{"formula": "hydroxylated α-cristobalite SiO2(101) with 4.9 single silanols per nm²", "case": "reaction O-SiH2(NEt2)* + O → O-SiH(NEt2)* + OH (hydrogen abstraction by a radical; following O-H* + SiH2(NEt2)2 → O-SiH2(NEt2)* + HNEt2; the grafted Si is bonded to one O of the surface), 1.63 nm² cell", "xc": "r2SCAN+rVV10", "remark": "the saddle may be that of another motion", "O-H distance at the transition state (a bond that the reaction forms) [Å]": 2.37, "Si-H distance at the transition state (a bond that the reaction breaks) [Å]": 1.49, "lower bound on the transition state's imaginary frequency [cm-1]": 41}